Calculated properties

A Ga atom (bonded to 4 O; 3.71 Å from the defect) at an O vacancy holding two H (charge +2; as one H on metal and a hydroxyl; the missing O was bonded to 1 Ga and 3 Zn; nearest metals Ga at 1.7 Å, Zn at 2.1 Å, Zn at 2.2 Å, Zn at 2.7 Å and Ga at 3.0 Å) in amorphous In-Ga-Zn-O (In:Ga:Zn = 1:3:2) was studied in HSE06 on r²SCAN geometries (remark: such values missed their lab check; a learned potential made the glass; includes a lasting rearrangement of the glass), where its quadrupole coupling C_Q of ⁷¹Ga equals 21.0 MHz.
Within r²SCAN, a Ga atom (bonded to 4 O; 2.79 Å from the defect) at an O vacancy (charge +2; the missing O was bonded to 1 In, 1 Ga and 1 Zn; nearest metals In at 2.2 Å, Zn at 2.7 Å, Ga at 2.8 Å, Zn at 3.0 Å and Zn at 3.2 Å) in amorphous InGaZnO4 of low density (5.24 g/cm³) (remark: such values missed their lab check; a learned potential made the glass) is found to have a quadrupole coupling C_Q of ⁷¹Ga of 29.3 MHz and a field-gradient asymmetry η of 0.54.
A Ga atom (bonded to 4 O; 2.52 Å from the defect) at interstitial H (charge -1; as a hydroxyl; nearest metals Zn at 2.3 Å, Ga at 2.3 Å, Ga at 2.5 Å, Ga at 3.2 Å and Zn at 3.3 Å) in amorphous ternary oxide containing gallium and zinc in a mole ratio of 1 to 1 was studied in r²SCAN (remark: such values missed their lab check; a learned potential made the glass; it may ionize in a larger cell; metals trap two of the electrons, and in HSE06 such forms are almost never as stable as charge +1; includes a lasting rearrangement of the glass), where its quadrupole coupling C_Q of ⁷¹Ga equals 29.2 MHz and its field-gradient asymmetry η equals 0.46.
A Ga atom (bonded to 4 O; to 5 O without the defect; 2.36 Å from the defect) at an O vacancy (charge +2; the missing O was bonded to 2 In, 1 Ga and 1 Zn; nearest metals Zn at 2.0 Å, Ga at 2.4 Å, In at 2.4 Å, In at 2.4 Å and Zn at 3.2 Å) in amorphous In-Ga-Zn-O (In:Ga:Zn = 2:1:2) was studied in HSE06 on r²SCAN geometries (remark: such values missed their lab check; a learned potential made the glass; includes a lasting rearrangement of the glass), where its quadrupole coupling C_Q of ⁷¹Ga equals 23.1 MHz.
Within LAK on r²SCAN geometries, a Ga atom (bonded to 4 O at 1.83 to 1.86 Å) (the 3rd highest in coupling of 3 such) in amorphous In-Ga-Zn oxide (In:Ga:Zn = 2:2:1) (defect-free, quenched sample 8) (remark: such values missed their lab check; a learned potential made the glass) is found to have a quadrupole coupling C_Q of ⁷¹Ga of -9.7 MHz.
A Ga atom (bonded to 5 O; 3.77 Å from the defect) at an O vacancy holding one H (charge -1; as H on metal; the missing O was bonded to 4 In; nearest metals Ga at 1.7 Å, In at 1.7 Å, In at 1.8 Å, In at 3.2 Å and Zn at 3.6 Å) in amorphous In-Ga-Zn-O (In:Ga:Zn = 4:1:1) was studied in r²SCAN (remark: such values missed their lab check; a learned potential made the glass; it may ionize in a larger cell; metals trap two of the electrons, and in HSE06 such forms are almost never as stable as charge +1), where its quadrupole coupling C_Q of ⁷¹Ga equals -15.1 MHz and its field-gradient asymmetry η equals 0.43.
A Ga atom (bonded to 4 O at 1.84 to 1.95 Å) in amorphous In-Ga-Zn-O (In:Ga:Zn = 2:3:1) (defect-free, quenched sample 2) was studied in HSE06 on r²SCAN geometries (remark: such values missed their lab check; a learned potential made the glass; the sign means little, as η is near 1), where its quadrupole coupling C_Q of ⁷¹Ga equals 22.0 MHz.
Within r²SCAN, a Ga atom (bonded to 4 O at 1.81 to 1.91 Å) (the higher in coupling of 2 such) in amorphous Ga-Zn oxide (Ga:Zn = 2:1) (defect-free, quenched sample 2) (remark: such values missed their lab check; a learned potential made the glass) is found to have a quadrupole coupling C_Q of ⁷¹Ga of 27.8 MHz and a field-gradient asymmetry η of 0.26.